Calculated properties

* PdTeS in P3m1: r²SCAN+rVV10 formation energy -0.29 eV per atom
* YHf2Zr3N6 in C2/m: r²SCAN DOS at E_F with SOC 0.30 per eV per atom, E_coh (SOC) 7.05 eV per atom